Calculated properties

Calculations on Mg₄CdHg₅Te₁₀ (magnesium cadmium mercury telluride) (space group C2) with r²SCAN yield a ΔE_f of -0.57 eV atom⁻¹.
Calculations on Al substituting for Zn (site 1 of 2) in Mg2Zn3O5 (space group Cm) (1 in 9) with PBEsol (remark: doubtful: it relaxed to a cell whose proportions differ from the given one's by over 8%) yield a substitution energy of -2.56 eV.
With PBEsol, we obtain for a neutral Rh interstitial in Cs3RhF6 (space group R-3) (30-atom cell, from the pure elements) a ΔE_f of 5.05 eV.
With r²SCAN+SOC, we obtain for the Au-Ag-Zn compound Au₆Ag₂Zn₃ (space group C2/m) (remark: doubtful: it includes the strain energy of another functional's geometry) a ΔE_f of -0.14 eV atom⁻¹.
Calculations on zinc at the silver position in BaAgTeF (space group P4/nmm) (substitution level 1/8) with r²SCAN+rVV10 yield a substitution energy of 1.27 eV.
With HSE06, we obtain for AgAlSeSO₈ (space group Cm) (remark: doubtful: two programs disagree under PBEsol) a theoretical VBM–CBM gap of 4.52 eV.
Calculations on a neutral Ta-on-Pt antisite in TaRu2Pt (space group P4/mmm) (32-atom cell) with HSE06 yield a mean density of states in a window of roughly ±0.4 eV centred on E_F of 0.486 states/eV per atom.
With v2-sregTM, we obtain for the Hf-Co-Cu compound Hf₃Co₂Cu (space group P4/mmm) a mean density of states in a window of roughly ±0.2 eV centred on E_F of 0.863 states/eV per atom.